Computed values

With DFT-r2SCAN, we obtain for Os2Al3 (I4/mmm, No. 139) (remark: not checked against measurements) a ballistic-limit conductance per cross-sectional area, current crossing the (001) plane of 0.231 ×10¹⁵ S/m², a ballistic-limit conductance per cross-sectional area, current crossing the (100) plane of 0.535 ×10¹⁵ S/m², a ballistic-limit conductance per cross-sectional area, current crossing the (110) plane of 0.561 ×10¹⁵ S/m², a ballistic-limit conductance per cross-sectional area, current crossing the (101) plane of 0.526 ×10¹⁵ S/m², a ballistic-limit conductance per cross-sectional area, current crossing the (111) plane of 0.557 ×10¹⁵ S/m² and an orientation-averaged ballistic conductance per unit area of 0.470 ×10¹⁵ S/m². Calculations on an ordered monolayer of the carboxylic acid C11H5F17O2 (R-COOH → RCOO* + ½ H2, R = 1H,1H,2H,2H-perfluorodecyl) on pristine Ru(0001) (2.27 molecules/nm², 1 per cell) with BEEF-vdW on rev-vdW-DF2 geometries (remark: not checked against measurements) yield an energy of reaction per attached molecule starting from the unfunctionalised substrate and the gas (negative if downhill) of -1.68 eV and a work function of the bare surface of 5.23 eV. Calculations on a freestanding 1.12 nm (111) film of cobalt disilicide (CoSi2) (Fm-3m, No. 225) (11 atomic planes thick, silicon outermost on each side, initially 1.53 Å from the silicon plane beneath, conduction along [1-21] at 300 K) with DFT-r2SCAN (remark: not checked against measurements) yield a conductance per unit width in the ballistic limit (Fermi energy shifted by -0.2 eV) of 11.5 G₀/nm, a conductance per unit width in the ballistic limit (Fermi energy shifted by -0.1 eV) of 10.4 G₀/nm, a conductance per unit width in the ballistic limit (Fermi energy shifted by +0.1 eV) of 10.4 G₀/nm and a conductance per unit width in the ballistic limit (Fermi energy shifted by +0.2 eV) of 10.2 G₀/nm. Calculations on V_O in TiN(111)/a-HfO2/TiN(111) with 5.2 additional O/nm² (1.6 angstrom from the electrode's outer atomic plane at interface no. 2, bonding partners 3 Hf and 3 Ti, 8.6×10¹³ per square centimetre) with LAK (remark: one site in one model; the oxide holds a little charge at the Fermi level; only its sign was checked against measurements) yield a change in n-type Schottky barrier height, ΔSBH_n (positive with rising EWF) of -0.18 eV.